Simulation summary

According to DFT-LDA, SnSi₃C₂Ge₂ in P3m1, no. 156 (+1% equibiaxial strain in (0001)) has a mean atomic volume of 16.7 Å³ per atom.